Calculated properties

According to r²SCAN, intermetallic ScNi2Al [Fm-3m] has an atomic volume of 14 Å³/atom.
According to r²SCAN, the (110) surface of Pd13Te3 [Fd-3m] has an E_surf of 1.1 J m-2.
At the HSEsol level, ZnBe2Te3 (zinc beryllium telluride) [Cc] shows a computed smallest direct gap of 2.98 eV, a computed Eg^SOC of 2.29 eV, a calculated density of 5.43 g cm⁻³ and an energy above the lowest-energy combination of other phases of 11 meV per atom.
At the r²SCAN+rVV10 level, Ag2Sn2Te3 (silver tin telluride) [P2_1/c] shows a calculated density of 6.85 g cm⁻³, an energy above the lowest-energy combination of other phases of 103 meV per atom, an E_coh per atom of 3.07 eV per atom and a total density of states (TDOS) at EF of 0.05 per eV per atom.
At the GGA-PBEsol level, Ti2SbP [P6_3/mmc] shows a ΔEf of -1.0 eV per atom.
At the r²SCAN level, Bi2TiO5 (bismuth titanium oxide) [Cmc2_1] shows a ΔEf of -2.1 eV per atom.
According to Boltzmann equation in r²SCAN+U, BaCu3O4 [Cmmm] (remark: without scattering by spins) has a κ_lat anisotropy ratio (max/min) at room temperature from BTE calculations using r2SCAN with a Hubbard U correction of 2.50, a minimum over directions of the lattice thermal conductivity κl at room temperature from Boltzmann transport using r2SCAN with a Hubbard U correction of 2.83 W/m·K and an average lattice thermal conductivity at room temperature from the Boltzmann transport equation with r2SCAN+U of 5.55 W/m·K.
According to r²SCAN, Ca5Ge3O11 [P-1] has a calculated density of 3.80 g cm⁻³, an energy above the lowest-energy combination of other phases of 10 meV per atom and an E_coh per atom of 5.53 eV per atom.